Computed values

With r2SCAN, we obtain for Y₂C [R3̄m] a density of states N(E) averaged over approximately E_F ± 0.2 eV of 0.772 states/eV per atom, an avg. Fermi velocity v_F of 2.291 10⁵ m/s, a shear modulus (VRH average) of 30.42 GPa, a Young's modulus (Voigt–Reuss–Hill average) of 79.10 GPa, an elastic modulus C11 of 150.7 GPa and an elastic modulus C12 of 49.36 GPa.